First-principles data

Cu (No. 225), interstitial nitrogen atom paired with a substitutional sulfur atom on the copper site, separated by 3.97 Å, 1 host atom adjacent to both, 6 Cu around N, 108-site supercell by PBEsol on rescaled r2SCAN geometries (remark: not checked against measurements; may not be converged with the k-mesh) → E$_b$ (positive if bound) -0.026 eV